formula; system; theory; remark; C_Q (e²qQ/h) of ¹¹⁵In [MHz]
amorphous InGaZnO4 of low density (5.24 g/cm³); In atom (bonded to 5 O at 2.03 to 2.35 Å), defect-free, quenched sample 2; r2SCAN with semicore states; "such values missed their lab check, which had only other elements; a learned potential made the glass"; -255